| formula | symmetry | case | functional | remark | result |
|---|---|---|---|---|---|
| Cr₃Co | #223 | neutral Co antisite on the Cr site, 32-atom cell | r²SCAN | doubtful | density of states N(E) averaged over approximately E_F ± 0.4 eV 0.959 states/eV per atom; spin polarization around the Fermi energy 2.95 %; cell spin magnetic moment 21.55 μB; max. atomic spin moment m_s 1.659 μB |
| Co₄InSe₈ | #119 | P atom occupying a Se lattice site (3-fold site), 1 in 16 | r²SCAN | - | density of states N(E) averaged over approximately E_F ± 0.4 eV 0.434 states/eV per atom |
| Hf₃CoSi₃ | #12 | As atom occupying a Si lattice site (next to 3 Co, 5 Hf and 1 Si), 1 in 18 | vdW-DF2 | - | density of states N(E) averaged over approximately E_F ± 0.4 eV 0.509 states/eV per atom |
| BaAu₂In | #166 | neutral Au monovacancy, 32-atom cell | vdW-DF-cx | - | density of states N(E) averaged over approximately E_F ± 0.4 eV 0.547 states/eV per atom |
| RhCo₆Ni₂Al₃ | #69 | neutral Al antisite on the Co site (next to 4 Al, 4 Co and 4 Ni), 36-atom cell | r²SCAN | - | density of states N(E) averaged over approximately E_F ± 0.4 eV 0.718 states/eV per atom; spin polarization around the Fermi energy -51.15 %; cell spin magnetic moment 32.51 μB; max. atomic spin moment m_s 1.924 μB |
| Rh₄Cu₂B₃ | #38 | neutral B antisite on the Rh site (site 3 of 4), 36-atom cell | HSE06 | - | density of states N(E) averaged over approximately E_F ± 0.4 eV 0.225 states/eV per atom |
| Cu₂InO₄ | #88 | - | PBEsol | - | density of states N(E) averaged over approximately E_F ± 0.4 eV 0.460 states/eV per atom; spin polarization around the Fermi energy 10.35 %; max. atomic spin moment m_s 0.099 μB |
| AgCu₃ | #123 | Zn atom occupying an Ag lattice site, 25% Zn | OFR2 | - | density of states N(E) averaged over approximately E_F ± 0.4 eV 0.295 states/eV per atom |
| CsCl-type CoFe | - | Cd atom occupying a Fe lattice site, 1 in 16 | r2SCAN+rVV10 | - | density of states N(E) averaged over approximately E_F ± 0.4 eV 0.322 states/eV per atom; spin polarization around the Fermi energy -16.27 %; cell spin magnetic moment 72.87 μB; max. atomic spin moment m_s 3.090 μB |
| Mg₆Y₂Zr | #191 | - | MS-B86bl | - | density of states N(E) averaged over approximately E_F ± 0.4 eV 0.818 states/eV per atom |
| LaRhNiGa₂ | #129 | neutral Rh antisite on the Ni site, 30-atom cell | r²SCAN | - | density of states N(E) averaged over approximately E_F ± 0.4 eV 0.543 states/eV per atom |
| Ta6TeS3 | Amm2 | - | r2SCAN+D3(BJ) | - | density of states N(E) averaged over approximately E_F ± 0.4 eV 0.521 states/eV per atom |
| Ni₄Cu₅ | #139 | - | PBEsol | - | density of states N(E) averaged over approximately E_F ± 0.4 eV 1.206 states/eV per atom; spin polarization around the Fermi energy -9.78 %; max. atomic spin moment m_s 0.113 μB |
| IrPt₅Pd₄Si₅ | #5 | far pair | OFR2 | - | density of states N(E) averaged over approximately E_F ± 0.4 eV 0.331 states/eV per atom |
| Hf₃Si₂ | #127 | - | TM | - | density of states N(E) averaged over approximately E_F ± 0.4 eV 0.657 states/eV per atom |
| delta-Pd₂Al₃ | - | W atom occupying an Al lattice site (6-fold site), 3.7% W | HSE06 | - | density of states N(E) averaged over approximately E_F ± 0.4 eV 0.234 states/eV per atom |